First-principles data

Calculations on LiPbBrCl2 in Cmcm with r2SCAN+rVV10 yield an electron occupation of the 6s subshell per lead atom of 2.0, a normalized first moment of the occupied Pb 6s projected density of states about the VBM of -5.86 eV, an electron occupation of the 6p subshell per lead atom of 1.3, an electron occupation of the 4p subshell per bromine atom of 5.6, a normalized first moment of the occupied Br 4p projected density of states about the VBM of -1.13 eV and an electron occupation of the 3p subshell per chlorine atom of 5.5.

Calculations on Nd2Co3Ga9 in Cmcm with r2SCAN yield an electron occupation of the 4p subshell per gallium atom of 2.1 and an occupied Ga 4p band center relative to the Fermi level of -3.50 eV.

Calculations on CaRh2GeSi in I4mm with r2SCAN yield an electron occupation of the 4d subshell per rhodium atom of 8.5, an occupied Rh 4d band center relative to the Fermi level of -3.19 eV, an electron occupation of the 4s subshell per germanium atom of 1.5, an occupied Ge 4s band center relative to the Fermi level of -9.30 eV, an electron occupation of the 4p subshell per germanium atom of 3.0 and an occupied Ge 4p band center relative to the Fermi level of -3.66 eV.

Calculations on TlCeCuSe3 in Cmcm with r2SCAN+rVV10 yield an electron occupation of the 6s subshell per thallium atom of 1.9, a normalized first moment of the occupied Tl 6s projected density of states about the VBM of -4.40 eV, an electron occupation of the 6p subshell per thallium atom of 0.9, an electron occupation of the 5d subshell per cerium atom of 2.2, an electron occupation of the 4f subshell per cerium atom of 1.1 and a normalized first moment of the occupied Ce 4f projected density of states about the VBM of -0.87 eV.

With r2SCAN, we obtain for SrMoCoP2 in I-4m2 an electron occupation of the 4d subshell per molybdenum atom of 5.6, an occupied Mo 4d band center relative to the Fermi level of -2.94 eV, an electron occupation of the 3d subshell per cobalt atom of 7.9, an occupied Co 3d band center relative to the Fermi level of -2.17 eV, an electron occupation of the 3p subshell per phosphorus atom of 3.9 and an occupied P 3p band center relative to the Fermi level of -4.14 eV.

Calculations on Ba3GeCl2 in Immm with r2SCAN+rVV10 yield an electron occupation of the 3p subshell per chlorine atom of 5.8 and an occupied Cl 3p band center relative to the Fermi level of -6.01 eV.

With r2SCAN, we obtain for Y2Ni3AuSi4 in P-4m2 an electron occupation of the 4d subshell per yttrium atom of 2.3, an occupied Y 4d band center relative to the Fermi level of -2.92 eV, an electron occupation of the 3d subshell per nickel atom of 8.9, an occupied Ni 3d band center relative to the Fermi level of -2.41 eV, an electron occupation of the 5d subshell per gold atom of 9.5 and an occupied Au 5d band center relative to the Fermi level of -6.05 eV.

Calculations on C6H7AuN4 in P-1 with r2SCAN+rVV10 yield an electron occupation of the 1s subshell per hydrogen atom of 0.6 and a normalized first moment of the occupied H 1s projected density of states about the VBM of -6.21 eV.

Calculations on Cu2MnCl5 in Cm with r2SCAN+U+rVV10 yield an electron occupation of the 3d subshell per copper atom of 9.6, an occupied Cu 3d band center relative to the Fermi level of -1.78 eV, an electron occupation of the 3d subshell per manganese atom of 5.2, an occupied Mn 3d band center relative to the Fermi level of -3.50 eV, an electron occupation of the 3p subshell per chlorine atom of 5.6 and an occupied Cl 3p band center relative to the Fermi level of -3.54 eV.

Calculations on Sr2Cu4ZnGe3 in P-4m2 with r2SCAN yield an electron occupation of the 3d subshell per copper atom of 9.7, an occupied Cu 3d band center relative to the Fermi level of -3.27 eV, an electron occupation of the 3d subshell per zinc atom of 10, an occupied Zn 3d band center relative to the Fermi level of -7.57 eV, an electron occupation of the 4s subshell per germanium atom of 1.6 and an occupied Ge 4s band center relative to the Fermi level of -8.58 eV.

With r2SCAN, we obtain for La4O3Br4 in Pmm2 an electron occupation of the 5d subshell per lanthanum atom of 1.4, a normalized first moment of the occupied La 5d projected density of states about the VBM of -4.33 eV, an electron occupation of the 4f subshell per lanthanum atom of 0.2, a normalized first moment of the occupied La 4f projected density of states about the VBM of -4.42 eV, an electron occupation of the 2p subshell per oxygen atom of 4.7 and a normalized first moment of the occupied O 2p projected density of states about the VBM of -5.00 eV.

Calculations on K5Mo4O14F in C2/c with r2SCAN yield an electron occupation of the 2p subshell per fluorine atom of 5.7 and a normalized first moment of the occupied F 2p projected density of states about the VBM of -3.05 eV.

Calculations on K3LiU2Te6 in C2/m with r2SCAN+rVV10 yield an electron occupation of the 3p subshell per potassium atom of 6.0, an occupied K 3p band center relative to the Fermi level of -14.27 eV, an electron occupation of the 6d subshell per uranium atom of 2.4, an electron occupation of the 5f subshell per uranium atom of 2.9, an occupied U 5f band center relative to the Fermi level of -0.85 eV and an electron occupation of the 5s subshell per tellurium atom of 1.7.

Calculations on C15 NbBe2 with r2SCAN yield an electron occupation of the 4d subshell per niobium atom of 4.1 and an occupied Nb 4d band center relative to the Fermi level of -1.63 eV.

Calculations on Ti5Ta5Mo2 in C2/m with r2SCAN yield an electron occupation of the 3d subshell per titanium atom of 2.8, an occupied Ti 3d band center relative to the Fermi level of -1.33 eV, an electron occupation of the 5d subshell per tantalum atom of 4.1, an occupied Ta 5d band center relative to the Fermi level of -1.78 eV, an electron occupation of the 4d subshell per molybdenum atom of 5.5 and an occupied Mo 4d band center relative to the Fermi level of -1.70 eV.

With r2SCAN, we obtain for Mg5GaSn6 in Cmmm an electron occupation of the 4s subshell per gallium atom of 1.6, an occupied Ga 4s band center relative to the Fermi level of -4.99 eV, an electron occupation of the 4p subshell per gallium atom of 1.9, an occupied Ga 4p band center relative to the Fermi level of -4.19 eV, an electron occupation of the 5s subshell per tin atom of 1.7 and an occupied Sn 5s band center relative to the Fermi level of -7.06 eV.